the gas-phase silylation Ni(acac)2 + SiH2Cl2 → Ni(SiHCl2)(acac) + Hacac, Hacac: acetylacetone (enol), acac: acetylacetonate
functional: ωB97X-D3(BJ)
internuclear distance of the reacting H–Si bond in the second reactant: 1.47 angstrom
H–Si Mayer bond order in the second reactant (reacting bond): 0.94